First-principles data

Crystal  Space group  System  Method  Remark  Ballistic electrical conductance per unit transverse length [G₀/nm]  Area-normalized ballistic conductance [×10¹⁵ S/m²]  Ratio of ballistic conductance per cross-sectional area to that of the bulk  Electrical conductivity normalized to the bulk value for the same constant relaxation time
Al3Sc  Pm-3m  free-standing 1.89 nm thick (111) film, 8 atomic layers, 300 K, current along [10-1]  RPBE on rescaled r2SCAN geometries  not checked against measurements  9.34  0.379  0.675  0.385